DFT results

A neutral Bi vacancy (V$_\text{Bi}$) (site 2 of 2) in Bi3 La6 Sb1 Te2 (C2/m, #12) (simulation box of 36 atoms) was studied in PBEsol (remark: doubtful: it relaxed to a cell whose proportions differ from the given one's by over 8%), where its density of states within about 0.4 eV of the Fermi level equals 0.503 states/eV per atom.
the Ag4 Lu1(101) surface (I4/m, #87) (10.5 Å thick) was studied in PET-OMat-S (machine-learned potential), where its surface energy equals 1.09 J/m2.
W at the Si position (W$_\text{Si}$) in thortveitite-type Y$_2$Si$_2$O$_7$ (sublattice concentration 1/6) was studied in HISS, where its calculated widest gap near the Fermi level equals 3.872 eV, its calculated gap between filled and empty levels equals 3.256 eV, its net spin moment of the cell equals 2 μB and its largest spin moment on one atom equals 0.956 μB.
Al1 Zn4 (R$\bar{3}$m, #166) was studied in MACE-MPA-0 (machine-learned potential), where its formation energy equals 0.03 eV/atom.
Within r²SCAN, a neutral As vacancy (V$_\text{As}$) (site 6 of 6) in ordered Ga$_{0.5}$Al$_{0.5}$As (Pm, #6) (simulation box of 48 atoms) is found to have a calculated widest gap near the Fermi level of 0.660 eV and a calculated gap between filled and empty levels of 0.000 eV.
Within optB88-vdW, a sheet of Hf2 S6 Sn1 (P$\bar{3}$1m, #162) (3-layer stack) is found to have a hole mass (harmonic mean over directions) of 0.325 m_e.
Within PBEsol, a neutral Pd vacancy (V$_\text{Pd}$) (next to 5 Au, 4 Pd and 3 Sc) in Au5 Pd5 Sc2 (C2/m, #12) (simulation box of 36 atoms) is found to have a density of states within about 0.4 eV of the Fermi level of 0.325 states/eV per atom.
Within LDA, Sn at the Bi position (Sn$_\text{Bi}$) in Bi1 S4 Tl2 Y1 (P2/m, #10) (sublattice concentration 1/4) is found to have a substitution energy of 0.19 eV.
A (0001) film of Hf1 Pd3 (~12 Å thick, outermost Pd replaced by Ni) was studied in PBEsol (remark: doubtful: the average over energy may be far from the value at the Fermi level itself, and can even change the other way), where its density of states within about 0.2 eV of the Fermi level equals 0.561 states/eV per atom.
S at the Br position (S$_\text{Br}$) (next to 3 Pb) in a sheet of Br6 Ca1 Pb2 (sublattice concentration 1/18) was studied in HISS, where its calculated widest gap near the Fermi level equals 2.534 eV, its calculated gap between filled and empty levels equals 1.570 eV, its net spin moment of the cell equals 1 μB and its largest spin moment on one atom equals 0.534 μB.
Within HSE06, a neutral Zn-on-Al antisite defect (Zn$_\text{Al}$) (next to 4 Ag, 3 Al and 5 Zn) in Ag3 Al4 Zn4 (P$\bar{1}$, #2) (simulation box of 33 atoms) is found to have a density of states within about 0.4 eV of the Fermi level of 0.265 states/eV per atom.
Within PBEsol, the Al1 As2 In3 N2(010) surface (Cm, #8) (7.3 Å thick) is found to have a calculated band gap of 0.22 eV.
Ca4 Rh2 Zn3 (C2/m, #12) was studied in r²SCAN, where its volume equals 23.3 Å³/atom.
Within r²SCAN, the Au1 Ba1 In2 Si1(100) surface (I4mm, #107) (9.2 Å thick) is found to have a mean distance to the nearest neighbour of 2.805 Å, a distance between the film's outermost nuclei of 7.418 Å and a shortest distance between two atoms of 2.448 Å.
F1 I2 K1 Sn1 (P2$_1$/m, #11) was studied in rVV10 (remark: doubtful), where its mean electron effective mass equals 0.64 m_e.
Sb substituting for V (next to 1 S and 5 Se) in Mo2V2S5Se3 (Pm) (1 in 4) was studied in PBEsol (remark: doubtful), where its net spin moment of the cell equals 0.424 μB.
Within r²SCAN, Cd substituting for Cu in Cu2MnZrS4 (Fmm2) (1 in 8) is found to have a calculated widest gap near the Fermi level of 0.504 eV and a calculated gap between filled and empty levels of 0.338 eV.
Within r²SCAN, Pb at the Mg position (Pb$_\text{Mg}$) (6-fold site) in Mg5 Sr1 (P6/mmm, #191) (doped with 1.67% lead) is found to have a density of states within about 0.4 eV of the Fermi level of 0.531 states/eV per atom.
Within PET-OMat-S (machine-learned potential), the Ag1 Cu8 Pt3(001) surface (C2/m, #12) (12.8 Å thick) (remark: doubtful: the cells may differ in a second way, such as a distortion that only some of them made, so their differences needn't come from the stated change) is found to have a surface energy of 1.48 J/m2.
Within HSE06, Zr at the Sr position (Zr$_\text{Sr}$) in tetragonal SrRuO$_3$ (I4/mcm, #140) (sublattice concentration 1/8) (remark: doubtful: it includes the strain energy of another functional's geometry) is found to have a substitution energy of -1.22 eV.
Al1 As1 Ga2 P2 (C222$_1$, #20) was studied in HSE06, where its calculated band gap equals 2.12 eV.
La at the Ca position (La$_\text{Ca}$) in Ca1 Ge2 In2 (P$\bar{3}$m1, #164) (sublattice concentration 1/6) was studied in TM, where its density of states within about 0.4 eV of the Fermi level equals 0.218 states/eV per atom.
Ga at the In position (Ga$_\text{In}$) in In1 La2 N1 Sr1 (P2/m, #10) (sublattice concentration 1/6) was studied in r²SCAN, where its density of states within about 0.4 eV of the Fermi level equals 0.503 states/eV per atom.
the In1 Ir1 Mg1 Zr1(110) surface (F$\bar{4}$3m, #216) (9.3 Å thick) was studied in optB86b-vdW, where its work function equals 3.93 eV.
Within PBEsol, the neutral N interstitial (N$_\text{i}$) in Bi1 Se5 Y6 (C2/m, #12) (simulation box of 36 atoms) is found to have a density of states within about 0.4 eV of the Fermi level of 0.407 states/eV per atom.
Within PBEsol, Fe1 Mn2 Ni2 (C2/m, #12) is found to have a net magnetic moment of 0.66 μB/atom.
Within LDA, a (101) film of Ge2 W1 (~12 Å thick, outermost Ge replaced by As) is found to have a density of states within about 0.2 eV of the Fermi level of 0.326 states/eV per atom.
Within PET-OMat-S (machine-learned potential), a neutral Al vacancy (V$_\text{Al}$) (site 1 of 3) in Ag3 Al6 Zn1 (P$\bar{3}$m1, #164) (pure-element reservoirs, 40-atom supercell) is found to have a formation energy of 0.70 eV.
Al1 C4 Ru1 Ti6 (P$\bar{6}$m2, #187) was studied in optB88-vdW, where its density of states within about 0.4 eV of the Fermi level equals 0.399 states/eV per atom.
the Al3 As3 Ga2 Sb2(100) surface (Imm2, #44) (8.3 Å thick) was studied in LDA, where its calculated band gap equals 0.71 eV.
B3N2P (C222) was studied in GFN1-xTB (tight binding), where its calculated widest gap near the Fermi level equals 3.550 eV and its calculated gap between filled and empty levels equals 3.550 eV.
Within PBE0, Al1 As2 Ga3 P1 Sb1 (P1, #1) is found to have a calculated band gap of 2.00 eV.